First-principles data

Crystal  Symmetry  Case  Theory  Remark  Result
polar orthorhombic hafnia  Pca2$_{1}$  substitutional La impurity at the Hf site (La$_{\mathrm{Hf}}$), charge 0, spin 1/2, about C1 symmetry, nucleus: Hf with 7 O at 2.02 to 2.25 Å, 2.1 Å from the atom with the most spin, mean of 2 alike  hybrid DFT (HSE06)  a lower, rearranged state exists; the electron may be partly the host's own; the isotropic part lacks core polarization  smallest-magnitude principal value of the ¹⁷⁷Hf hyperfine tensor -23.0 MHz; hafnium-177 hyperfine interaction tensor eigenvalue with the middle absolute value -24.5 MHz; largest-magnitude principal value of the ¹⁷⁷Hf hyperfine tensor -26.6 MHz
CdTe:Cl (F-43m, N_Cl = 4.5×10²⁰ cm⁻³, 3.12% of Te sites)  -  periodic impurity array (q = 0), undoped r2SCAN+rVV10 latt. params., w/o SOC  TASK on r2SCAN geometries  not checked against measurements  VBM shift upon doping, with host-core alignment -0.066 eV; Bloch spectral weight of the VB edge 95 %; Cl share of the VB edge 0.3 %; ΔE$_{C}$ on doping (host-core aligned) -0.155 eV; unfolded weight at the conduction band edge E$_{c}$ 94 %; Cl share of the CB edge 1.2 %
a Ge vacancy near the interface of Al2O3 on Ge(001)  -  0.6 Å into the Ge from interface 1, the upper (001) face of Ge against Al2O3, at a site bonded to 2 Ge + 2 O  hybrid DFT (HSE06)  one site in one model; the defect moves or rebonds away from this site; its rebonding leaves an atom further out short of a bond  total spin moment in charge state -3 1 μB; shortest O–Ge separation across the vacancy, charge state -3 1.75 Å; largest local magnetic moment by Hirshfeld analysis, on Ge, charge state -3 0.25 μB
surface decomposition of CH$_{3}$CH(CH$_{2}$)NCHCHNCH(CH$_{3}$)CH$_{3}$* to CH$_{3}$CH(CH$_{3}$)NCHCHNC(CH$_{2}$)CH$_{3}$* + H* on the Al termination of NiAl(100)  -  -  rev-vdW-DF2  -  r(C···H) of the scissile bond in the transition structure 1.44 Å; rigid-slab imaginary frequency at the first-order saddle point, given as a positive number 612 cm⁻¹; net Bader charge of the adsorbate at the transition state -3.47 e; E$_{ZPE}$(TS) − E$_{ZPE}$(IS) -0.20 eV
NiF$_{2}$(110) facet  -  ligand transfer F* + AlCl(CH3)2 → Cl* + AlF(CH3)2, which hands Cl to a top Ni atom (originally bonded to 5 F), 1.20 nm² supercell  r2SCAN+rVV10  the ligand ends on another atom  ΔZPE of reaction (separated reactants → separated products) 0.00 eV
tetragonal tungsten disilicide (WSi$_{2}$)  I4/mmm  interstitial Nb diffusion  DFT (r2SCAN)  not checked against measurements  activation energy for migration within the (001) plane 1.96 eV; upper bound on the migration barrier for three-dimensional diffusion 3.99 eV; E$_{int}$ − E$_{min}$, with E$_{int}$ for the true interstitial and E$_{min}$ for the lowest-energy form, on a host site 0.59 eV; activation energy for migration as a true interstitial, with no stop on a host atom's site 1.37 eV
α-cristobalite SiO$_{2}$(101) at a single-silanol coverage of 4.9 groups/nm²  -  etch step (*CH2)2(*O)SiF + HF(g) + NH3(g) → (*CH2)2SiF2 + *OH + NH3(g) (HF breaking the Si-O back bond, with NH3 as the proton's relay; CH2 in place of two of the site's O neighbours), cell area 1.63 nm²  RPBE//r2SCAN+rVV10  not checked against measurements  energy change on co-adsorbing the two unreacted molecules (negative means bound) -1.01 eV; reaction energy from separated reactants to separated products 0.25 eV; energy of the separated products relative to the separated reactants for the best site found 0.22 eV; energy of the adsorbed products relative to the separated reactants 0.40 eV
yttrium aluminum garnet (Y$_{3}$Al$_{5}$O$_{12}$)  -  substitutional Pb impurity at the Y site (Pb$_{\mathrm{Y}}$)  DD-RSH-CAM  spin-orbit coupling matters here, and is left out; the host's gap may be too wide; this method missed its lab check  transition level ε(+1/−1) measured from the VBM 3.82 eV; transition level ε(+1/−1) measured down from the CBM 4.26 eV
clean Ge(100)-p(2×2) with buckled dimers  -  one impact of a neutral 15 eV Ar atom, normally incident on a substrate at 0 K, aimed 0.1 Å off the outermost germanium atom, along a line 0.10 Å from top-layer germanium and 1.87 Å from germanium 1.6 Å beneath the top, depths from the outermost substrate atom, negative on the vacuum side  r2SCAN molecular dynamics  the slab is thin for this impact; one trajectory, not a mean  instantaneous depth of the bombarding particle 76.1 fs into the trajectory -2.04 Å
gaseous AsH2Br  -  name: bromoarsine  binary-encounter-Bethe (BEB) theory on G0W0 levels//ωB97X-D3(BJ)  this method missed its lab check  maximum total EI cross section 9.41 Å²
amorphous InGaZnO4 (cooled at 3 K/ps)  -  hydroxyl's O at an O vacancy holding two H (charge +2)  r2SCAN ΔSCF  a learned potential made the glass; without the cell's charged background, about 0.2 eV higher per unit of positive charge; some sites include a lasting rearrangement of the glass  ΔE$_{B}$(O 1s) relative to the O average in the defect-free film (mean of 8 sites) 1.40 eV; ΔBE(O 1s) relative to the O mean in the defect-free film (min of 8 sites) 0.65 eV; shift in O 1s core-electron binding energy (ΔCEBE) from the O average of the film without defects, maximum of 8 sites 1.95 eV
orthorhombic dinickel silicide (Ni$_{2}$Si)  Pnma  suspended 0.47 nm diameter [100]-oriented nanowire, periodic Ni$_{5}$Si$_{3}$ cell of 8 atoms, current parallel to the wire, at 300 K  PBEsol on rescaled r2SCAN geometries  not checked against measurements; functionals differ widely on its moments  G$_{ball}$ 1.43 G₀; area-specific ballistic conductance G$_{bal}$/A 0.643 ×10¹⁵ S/m²; conductance per unit cross section relative to bulk in the ballistic limit 0.938; relative conductivity σ/σ$_{bulk}$ (constant-τ approximation, same τ for both) 0.591; percentage of ballistic conductance carried by majority-spin electrons 57 %
monoclinic arsenic selenide (As$_{2}$Se$_{3}$)  C2/m  substitutional Ir impurity at the As site (Ir$_{\mathrm{As}}$), Wyckoff position 4i, 6-fold coordinated by Se, average bond length 2.68 Å  r2SCAN+rVV10  -  Bader charge of the Ir atom in charge state 0 0.29 e
Ba,Mo-codoped polar orthorhombic ZrO$_{2}$ (Pca2₁) with 3.12% Ba and 3.12% Mo on the cation sites  -  0 GPa, Zr$_{30}$BaMoO$_{64}$ quasirandom supercell, single configuration, single domain, 1-axis on the long axis, 3-axis on the polarization vector as defined from cubic fluorite  hybrid DFT (HSE06)  not checked against measurements  e33 -1.86 C/m²; e31 -3.17 C/m²; e32 -1.74 C/m²; e15 -0.49 C/m²; e24 0.66 C/m²
reaction Ru(cod)(CO)3* → Ru(CO)3* + cod* on Ru(0001) precovered with 10.1 H per nm²  -  1.59 nm² cell, cod: 1,5-cyclooctadiene  optB88-vdW//rev-vdW-DF2  the same calculation in rev-vdW-DF2 missed its lab check on clean surfaces' barriers; a bond is so stretched that an adsorbate may be little more than its pieces; a ligand is bound by another atom than usual; the search may have missed a lower arrangement of the layer; only an estimate, as no saddle converged  activation energy from the adsorbed reactant 2.53 eV
amorphous In-Ga oxide (In:Ga = 1:2)  -  O atom (bonded to 1 In and 2 Ga; 2.64 Å from the defect) at an O vacancy holding two H (charge +2; as one H on metal and a hydroxyl; the missing O was bonded to 2 In and 1 Ga; nearest metals Ga at 1.9 Å, In at 2.7 Å, Ga at 3.0 Å, Ga at 3.2 Å and In at 3.4 Å)  DFT (r2SCAN)  not checked against measurements; a learned potential made the glass; without the cell's charged background, about 0.2 eV higher per unit of positive charge; with the core hole its sign may differ  initial-state oxygen 1s core-electron binding energy minus its mean value in the film without defects 0.03 eV; O 1s binding energy shift without final-state effects, relative to the same atom in the absence of the defect 0.14 eV
the reaction CN* → C* + N* on Al/Co-terminated CoAl(110) precovered with 4.4 N per nm²  -  0.91 nm² cell  harmonic transition-state theory on RPBE//rev-vdW-DF2  the program warned about an electronic state; the layer rearranges into a higher form than its reference, and a lower one may exist; the surface itself rearranges  log10 of the reverse rate constant in s⁻¹ at 300 °C, per site at unit coverages 5.4
bare monoclinic ZrO2(001)  -  etch step *ZrCl + HCl(g) → *ZrCl-Cl + H (on 1 O), where Cl is shared with Zr (HCl splitting its H-Cl bond; once the site has reacted with 1 HCl), 1.07 nm² cell  r2SCAN+rVV10  the surface is metastable, as it has a lower form  ZPE correction to E$_{ads}$ (before reaction) 0.05 eV; ΔZPE_rxn (separated reactants → product) 0.14 eV
anatase (titania)  -  pair made of a substitutional N impurity at the O site and a substitutional Y impurity at the Ti site (N$_{\mathrm{O}}$–Y$_{\mathrm{Ti}}$), charge -1, spin 1/2, about C2v symmetry, nucleus: Ti with 5 O at 1.92 to 1.99 Å and 1 N at 1.97 Å, 1.97 Å from the atom with the most spin, mean of 2 alike  hybrid DFT (HSE06)  this charge is never the stable one  ⁴⁷Ti Fermi contact term a$_{iso}$ 4.81 MHz; axial component of the ⁴⁷Ti hyperfine tensor, (A∥ − a$_{iso}$)/2 -0.32 MHz; e²qQ/h of ⁴⁷Ti -9.00 MHz; EFG asymmetry parameter η 0.81; N↑ − N↓ in the atom's Voronoi cell -0.022 electrons; net s-electron spin within the atom's projector augmented-wave sphere -0.002 electrons
α-aluminum oxide  R-3c  pair made of a substitutional C impurity at the O site and a substitutional Si impurity at the Al site (C$_{\mathrm{O}}$–Si$_{\mathrm{Al}}$), charge +2, spin 1/2, about C1 symmetry, nucleus: O with 1 Si at 1.78 Å and 3 Al at 1.86 to 2.13 Å, 2.63 Å from the atom with the most spin  hybrid DFT (HSE06)  the sign means little, as η is near 1  ¹⁷O NQCC 3.53 MHz; EFG asymmetry parameter η 0.93
β-Si$_{3}$N$_{4}$(0001) with surface densities of 6.0 nm⁻² for NH$_{2}$ and 6.0 nm⁻² for NH  -  band of the rock of NH2 bonded to Si (mixed with the antisymmetric Si-N stretch of NH bonded to two Si; 2 modes per cell) at the reacting site before the step N-H* + SiH3(NiPr2) → N-SiH3* + HNiPr2, 1.5 nm² surface cell  DFT (PBEsol)  such values missed their lab check in r2SCAN+rVV10; less sure, as it couples to atoms that were held  intensity-weighted average harmonic wavenumber 878 cm⁻¹
cubic copper (Cu)  Fm-3m  vacancy-mediated Be diffusion, Cu-site substitutional–vacancy pair, vacancy also on the Cu site  DFT (r2SCAN)  not checked against measurements  migration energy for three-dimensional diffusion 0.65 eV; maximum saddle-point energy of the dopant-moving jumps, with the lowest dopant–vacancy pair as zero 0.64 eV; impurity–vacancy binding energy (positive if attractive) 0.03 eV
cubic Y2O3  Ia-3  As migration by the interstitial mechanism, path: the lowest for long-range travel, charge +3  DFT (PBEsol)  not checked against measurements  lowest principal value of the elastic dipole difference, saddle point minus orientation-averaged ground state (positive = expansive) -1.0 eV; intermediate principal value of the saddle-point elastic dipole tensor relative to the orientation-averaged ground state (positive = expansive) 5.3 eV; maximum eigenvalue of the elastic dipole difference P$_{saddle}$ − ⟨P$_{gs}$⟩, with ⟨ ⟩ the average over orientations (positive = expansive) 13.2 eV
gallium(III) phosphide (GaP)  -  pair made of a substitutional N impurity at the P site and interstitial H (N$_{\mathrm{P}}$–H$_{\mathrm{i}}$), charge -1, C2v symmetry, atom: the defect's H, with 2 Ga as neighbours  DFT (r2SCAN)  the cell may be too small  on-site force constant along the stiffest axis (all other atoms fixed) 6.50 eV/Å²; self-force constant along the middle principal axis with the rest of the lattice frozen 4.98 eV/Å²; minimum principal value of the onsite force-constant tensor Φ$_{ii}$ (all other atoms clamped) 2.23 eV/Å²; E$_{ZP}$(H) − E$_{ZP}$(D) in the harmonic approximation 59 meV